KBiP2S7 [P21/c]
functional: r2SCAN+rVV10
E_form: -0.6 eV atom⁻¹

C12H16N4NiO4S [#15]
functional: r2SCAN+rVV10
E_form: -0.3 eV atom⁻¹

Rb3AgCu2Cl8 [C2/m]
functional: r2SCAN+U+rVV10
E_form: -1.3 eV atom⁻¹

Pu2Cl3F [C2/m]
functional: r2SCAN+rVV10
E_form: -2.6 eV atom⁻¹

CaMg2Au4 [#71]
functional: DFT-r2SCAN
E_form: -0.6 eV atom⁻¹

CuAg4Ga4 [#139]
functional: DFT-r2SCAN
E_form: 0.1 eV atom⁻¹

Zr4Si3Sb5 [#115]
functional: DFT-r2SCAN
E_form: -0.6 eV atom⁻¹

K2HgPdF6 [P21/c]
functional: DFT-r2SCAN
E_form: -2.1 eV atom⁻¹